{"compound": "TiNbPd2", "space_group": "P4/mmm", "method": "r²SCAN", "absorptive part of the interband relative permittivity at 3 eV": 13, "absorptive part of the interband relative permittivity at 5 eV": 11}
{"compound": "La2RuPd", "space_group": "P4/mmm", "method": "r²SCAN", "absorptive part of the interband relative permittivity at 3 eV": 14, "absorptive part of the interband relative permittivity at 5 eV": 8.4}
{"compound": "PdSnSb", "space_group": "F-43m", "method": "r²SCAN", "absorptive part of the interband relative permittivity at 3 eV": 11, "absorptive part of the interband relative permittivity at 5 eV": 7.6}
{"compound": "SrMgGa2Si", "space_group": "Imm2", "method": "r²SCAN", "absorptive part of the interband relative permittivity at 0.5 eV": 39, "absorptive part of the interband relative permittivity at 0.75 eV": 26, "absorptive part of the interband relative permittivity at 1 eV": 18, "absorptive part of the interband relative permittivity at 1.25 eV": 21, "absorptive part of the interband relative permittivity at 1.5 eV": 21, "absorptive part of the interband relative permittivity at 2 eV": 22}